First-principles data

crystal	space group	method	remark	bulk modulus K [GPa]	experimental value
Sn2SeS3	#166	PET-MAD-S 1.6 (machine-learned potential)	-	45	-
hafnium titanium selenide HfTiSe4	#164	optB88-vdW	-	36	-
chalcopyrite LiInTe2	#122	PBE+D3(BJ)	-	30	-
Fe3Co2Ni intermetallic	#65	EAM (force field)	doubtful: it relaxed to a cell whose proportions differ from the given one's by over 8%	167	-
Fe2RhCo intermetallic	#63	MACE-MPA-0 (machine-learned potential)	-	207	-
3C-SiC	F-43m	DFT-PBE	-	214	bulk modulus 227 GPa (3C, Raman)
NaSbSeTe	#160	MACE-MPA-0 (machine-learned potential)	-	30	-
PdSeS	#29	DFT-PBEsol	-	46	-
hafnium zirconium nitride HfZr3N4	#221	DFT-PBEsol	-	274	-
CoNi3B2	Fmm2	MACE-MPA-0 (machine-learned potential)	-	246	-
Al6P3Sb2As	C2	PET-MAD-S 1.6 (machine-learned potential)	-	65	-
Sc2In2AlGaN6	#8	MACE-MPA-0 (machine-learned potential)	-	129	-
In4Ga2P3Sb3	#25	MACE-MPA-0 (machine-learned potential)	-	53	-
Cd3SSeTe	#8	DFT-PBEsol	-	51	-
TiWAl6 intermetallic	#12	EAM (force field)	doubtful: it relaxed to a cell whose proportions differ from the given one's by over 8%	81	-
RhPtPb4 intermetallic	#97	DFT-PBE	-	76	-
magnesium cadmium mercury selenide MgCd2HgSe4	#8	PET-MAD-S 1.6 (machine-learned potential)	-	47	-
PtPdSi	I-4m2	DFT-PBE	-	184	-
MgCd7S4Te2Se2	#6	PET-MAD-S 1.6+D3(BJ) (machine-learned potential)	-	52	-
Na4BrCl3	#221	DFT-PBEsol	-	25	-
Be3Zn3Se3Te2S	#157	DFT-PBEsol	-	65	-
In3Al2P5	Imm2	PET-MAD-S 1.6 (machine-learned potential)	-	70	-
lanthanum cobalt germanide LaCo2Ge	#166	SevenNet-0 (machine-learned potential)	-	91	-
Hf3ZrAu6In6 intermetallic	#121	PET-MAD-S 1.6 (machine-learned potential)	-	106	-
iron nickel fluoride FeNiF4	#65	PET-OMat-S (machine-learned potential)	-	100	-
Y2ScAlN4	R3m	PET-OMAD-S (machine-learned potential)	-	185	-
Fe2PtPd	P4/mmm	PET-OMat-S (machine-learned potential)	-	162	-
Ge3Si11C2	Cm	MACE-MPA-0 (machine-learned potential)	-	73	-
CoCu	P-6m2	PET-OMat-S (machine-learned potential)	-	171	-
In3Al2As4Sb	#8	DFT-PBEsol	-	59	-
Sr4TeSe3	Pm-3m	PET-OMAD-S (machine-learned potential)	-	46	-
molybdenum oxide MoO3	#63	DFT-r2SCAN	-	103	-